First-principles data

| crystal | space group | functional | E<sub>onset</sub> (α = 10 μm⁻¹) [eV] | R(589 nm) [%] | 589 nm refractive index | 589 nm extinction coefficient | 193 nm refractive index | 193 nm extinction coefficient |
|---|---|---|---|---|---|---|---|---|
| GaB<sub>3</sub>NPAs<sub>2</sub> | Cm, no. 8 | LAK | 3.172 | 27.82 | 3.230 | 0.075 | 2.840 | 2.857 |